Computed values

RPA@PBEsol run on Y4FeRuNi2 (I4/mmm) (remark: doubtful: it includes the strain energy of another functional's geometry) finished: mixing energy relative to Y₂RuNi and Y₂FeNi in the P4/mmm structure = 29.88 meV/atom